First-principles data

Compound, Symmetry, Case, Functional, Result
HfZrCN, R3m, "substitutional boron on the carbon site (B(C)), 1 in 7", DFT-PBE, lattice constant a 3.278 Å; lattice constant c 16.09 Å; mean distance from the doped site to its 6 nearest neighbours 2.332 Å; change in volume per atom 0.824 %
SrCu2Sb2, Cmme, "substitutional silicon on the antimony site (Si(Sb)) (5-fold site), 1 in 12", DFT-r2SCAN, lattice constant a 6.392 Å; lattice constant b 6.456 Å; lattice constant c 10.68 Å; mean distance from the doped site to its 5 nearest neighbours 2.366 Å; change in volume per atom -1.779 %